Computed values

L10 NiFe [P4/mmm], (110) surface, 10.5 Å film / GGA-PBEsol / γ_surf 2.75 J/m2
RuS2 [Pnnm], (100) surface, 4.5 Å film / GGA-PBEsol / average nearest-neighbor distance 2.161 Å / vertical distance between the film's topmost and bottommost nuclei 3.848 Å / minimum atomic pair distance r_min 2.112 Å
cubic lithium manganese chloride Li6MnCl8 [#225] / GGA-PBE (remark: doubtful) / hole effective mass mh* harmonically averaged over directions 2.219 mₑ
hexagonal WSi2 [P6222], (0001) surface, 11.0 Å film / r2SCAN meta-GGA / γ_surf 2.03 J/m2
orthorhombic Ge2Si2Ti3V [#47], germanium-site aluminum, site fraction 1/8 / GGA-PBE / DOS within ~0.4 eV of EF 0.700 states/eV per atom
orthorhombic CdNa2O4Si [#20], silicon-site germanium, site fraction 1/4 / r2SCAN meta-GGA / lattice constant a 7.860 Å / unit cell dimension b 8.233 Å / c-axis lattice parameter 7.094 Å / average distance from the dopant site to its 4 nearest neighbors 1.764 Å / change in cell volume per atom 1.499 %
monoclinic BiSbSeTe2 [#12] / PBE+D3(BJ) / formation enthalpy -0.25 eV per atom
tetragonal hafnium oxide HfO2 [#137], (100) surface, 3.6 Å thick layer / HSE06@PBE / calculated direct band gap 5.731 eV; vs experiment: bulk HfO2 (phase not stated): smallest direct gap 5.9 eV
In6N5As [R3] / GFN1-xTB (tight binding) / elastic stiffness coefficient c44 18.47 GPa / isotropic Poisson ratio (VRH) 0.351 / empirical Vickers hardness estimate 3.381 GPa
LaY2AlO6 [R3], N substituting for O (next to 1 Al, 1 La and 2 Y), 16.7% N / r2SCAN meta-GGA (remark: doubtful) / largest local magnetic moment (spin contribution) 0.534 Bohr magnetons
monoclinic Ga2In4SSe5 [#8], two-dimensional crystal, 2-layer stack / DFT-LDA (remark: doubtful) / electron affinity (EA) 4.73 eV
rhombohedral Al5AsP4 [#160] / DFT-LDA / me* 0.33 mₑ
monoclinic O2Si [#5], oxygen-site arsenic (site 3 of 5), site fraction 1/16 / PBE0 / calculated E_LUMO − E_HOMO 3.230 eV / net spin magnetic moment per cell 1 Bohr magnetons / largest local magnetic moment (spin contribution) 0.413 Bohr magnetons
tetragonal AlAs2Ga2Sb [#119], (100) surface, 8.4 Å thick layer / vdW-DF-cx (remark: doubtful: it includes the strain energy of another functional's geometry) / γ_surf 0.74 J/m2
tetragonal Ti-W-Ru compound TiWRu2 [#123], (110) surface, 8.4 Å thick layer / GGA-PBEsol / E_vac − EF 4.71 eV
C [Fmmm], sheet, 1 layer / rev-vdW-DF2 / cleaving energy 0.37 J/m2